DFT results

formula; symmetry; case; functional; remark; result
rhombohedral TmTlS2; #166; -; r2SCAN+rVV10 and r2SCAN; -; "electron Frohlich coupling 2.27; electron polaron binding 66 meV; electron polaron mass 1.5 m_e; hole Frohlich coupling 1.45; hole polaron binding 42 meV; hole polaron mass 0.46 m_e"
rock-salt SnSe; Fm-3m; holes; r2SCAN + SOC; The undoped crystal's own electrons and holes change the coefficient by 10 μV/K or more up to 10¹⁸ per cm³ at 300 K, up to 10¹⁹ at 600 K and up to 10²⁰ at 900 K, and the second set's often at heavier doping and lower temperature too. Those values, of which some even have their sign reversed, hang on the gap, and on giving electrons and holes the same relaxation time. r2SCAN usually makes a gap too narrow. HSE06 gives these bands a gap of 0.20 eV; "Seebeck coefficient at 300 K (doping 1e+18 per cm³) 166 μV/K; Seebeck coefficient at 300 K (doping 1e+19 per cm³) 268 μV/K; Seebeck coefficient at 300 K (doping 1e+20 per cm³) 98 μV/K; Seebeck coefficient at 300 K (doping 1e+21 per cm³) 45 μV/K"
LaPtSi2; Cmcm; -; r²SCAN; without LO-TO splitting; highest zone-center phonon 366 cm⁻¹
MnTiO3; R3c; -; r2SCAN+U; -; "mean on site force constant (Mn) 139 N/m; mean on site force constant (Ti) 350 N/m; mean on site force constant (O) 190 N/m"
orthorhombic BeZnTe2; #31; at T = 600 K; r2SCAN+rVV10; -; "lattice thermal conductivity 7.9 W/(m K); isotopically pure lattice thermal conductivity 8.1 W/(m K); lattice thermal conductivity in 100 nm grains 4.0 W/(m K); lattice thermal diffusivity 5.0 mm²/s; isochoric heat capacity 1.60 MJ/(m³ K); heat capacity weighted anharmonic linewidth percent of frequency 1.9"
CaTi(SO4)3; R3c; -; r²SCAN; -; "rms displacement at 298 K (O, c) 0.129 Å; rms displacement at 298 K (O, perpendicular to c) 0.128 Å"
monoclinic Ca2Ge3O8; #12; -; r²SCAN; -; "mean phonon frequency (Ca) 241 cm-1; mean phonon frequency (Ge) 278 cm-1; mean phonon frequency (O) 481 cm-1"
CaBi2HfO6; R3; holes; r2SCAN + SOC; The holes are so heavy that they may hop rather than move in bands, which the calculation assumes; "Seebeck coefficient at 600 K (doping 1e+18 per cm³) 829 μV/K; Seebeck coefficient at 600 K (doping 1e+19 per cm³) 631 μV/K; Seebeck coefficient at 600 K (doping 1e+20 per cm³) 432 μV/K; Seebeck coefficient at 600 K (doping 1e+21 per cm³) 232 μV/K"
trigonal V2Mg4O9; #165; at T = 300 K; r²SCAN; -; "median free path (heat carriers) 29 nm; median speed (heat carriers) 4.7 km/s; median lifetime (heat carriers) 4.7 ps"
tetragonal PtMn3; #115; at T = 600 K; r²SCAN; "metallic, and in good metals electrons carry most of the heat; by PBEsol, their part is 8.2 W/(m K) at 300 K; the lattice part leaves out scattering by electrons, so may be too high"; "lattice thermal conductivity (a) 3.4 W/(m K); lattice thermal conductivity (b) 3.4 W/(m K); lattice thermal conductivity (c) 3.2 W/(m K)"
monoclinic C5H4Cl2Cu3N3; #11; -; r2SCAN + SOC; "The undoped crystal's own electrons and holes change the coefficient by 10 μV/K or more up to 10¹⁸ per cm³ at 600 K and up to 10²⁰ at 900 K, and the second set's often at heavier doping and lower temperature too. Those values, of which some even have their sign reversed, hang on the gap, and on giving electrons and holes the same relaxation time. r2SCAN usually makes a gap too narrow. HSE06 gives these bands a gap of 2.11 eV; The holes are so heavy that they may hop rather than move in bands, which the calculation assumes"; "undoped carriers of each sign (600 K) 2.1e+17 per cm³; undoped carriers of each sign (900 K) 5.9e+18 per cm³"
sinoite (disilicon dinitride oxide); -; positive charge carriers (holes); r2SCAN + SOC; -; "Seebeck coefficient at 600 K (doping 1e+18 per cm³) 741 μV/K; Seebeck coefficient at 600 K (doping 1e+19 per cm³) 543 μV/K; Seebeck coefficient at 600 K (doping 1e+20 per cm³) 347 μV/K; Seebeck coefficient at 600 K (doping 1e+21 per cm³) 167 μV/K"